DFT results

crystal, symmetry, method, R at λ = 450 nm [%], R at λ = 550 nm [%], R at λ = 633 nm [%], R at λ = 650 nm [%]
InZn2Zr2, #65, r2SCAN, 51, 51, 52, 52